Simulation summary

SevenNet-l3i5 (machine-learned potential) gives ordered Mg0.5Cd0.5S0.5Se0.5 (Pm, monoclinic) a bulk modulus of 47 GPa.
HSE06 predicts that the neutral As_In defect (site 8 of 8) in ordered InP0.125As0.375Sb0.5 (Pm, monoclinic) (32-atom cell, μi = μi(pure element)) (remark: doubtful: it includes the strain energy of another functional's geometry) has a defect formation energy of 1.83 eV.
LDA predicts that the As_S defect in SiSSe (P-1, triclinic) (on 1 of 12 sublattice sites) has a net spin moment of the cell of 1 μB and a largest spin moment on one atom of 0.316 μB.
r2SCAN gives Y3PdAl3Si2 (P-62m, hexagonal) an energy of formation of -0.86 eV/atom.
r2SCAN gives a neutral Cd-on-Li antisite in Li2CdGe (Fm-3m) (32-atom cell) a density of states within about 0.4 eV of the Fermi level of 0.237 states/eV per atom.
TASK gives the C_N defect (next to 2 Sc and 4 Y) in Y3Sc2InN6 (P2/m, monoclinic) (on 1 of 12 sublattice sites) (remark: doubtful) a net spin moment of the cell of 0.918 μB and a largest spin moment on one atom of 0.304 μB.
PBEsol+DMFT predicts that the Br_Se defect (site 3 of 4) in ordered Hf0.75Ti0.25Se2 (P-3m1, trigonal) (on 1 of 24 sublattice sites) has a largest lasting moment of a d shell in the paramagnet of 0.284 μB and a largest instantaneous moment of a d shell of 1.497 μB.
DD-RSH-CAM predicts that Mg2MnI4Br2 (C2/m, monoclinic) has a net moment of 0.56 μB/atom.